Simulation summary

Zr2PtNi in Amm2 by LDA+SOC → density of states within about 0.2 eV of the Fermi level 0.641 states/eV per atom, mean Fermi velocity 3.204 10⁵ m/s
BiVSi2S2 in P4mm by revTPSS → density of states within about 0.2 eV of the Fermi level 0.333 states/eV per atom, spin polarisation near the Fermi level 35.01 %, largest spin moment on one atom 1.210 μB
CGeSi6 in P3m1 by r²SCAN → density of states within about 0.2 eV of the Fermi level 0.082 states/eV per atom
InBP2 in P3m1, on the lattice of GaBP2 by revPBE → density of states within about 0.2 eV of the Fermi level 0.123 states/eV per atom